Task: estimate the r²SCAN result for Ba2Sb2O7 (1 1 0) [Imma] (terminated by half a layer of O over O and 2 O, from the bulk band edges).
Answer: electron affinity χ 4.21 eV

Task: estimate the r²SCAN+U result for a random alloy of GdV0.125Ti0.875O3 [Pnma].
Answer: E_form -3.51 eV/atom